Computed values

Q: What does RPBE give for a single Cu adatom on Co(0001) with Cr in a quarter of its top layer (remark: the added element's arrangement is assumed)?
A: The distance to the closest Co atom at the energetically most favorable site is 2.43 angstrom, the adsorption height at the most stable site, measured from the clean surface's topmost atom is 1.75 angstrom, the atoms-in-molecules (AIM) charge at the lowest-energy site is -0.03 e and the adatom spin moment magnitude (Hirshfeld) at the preferred adsorption site is 0.04 μ_B.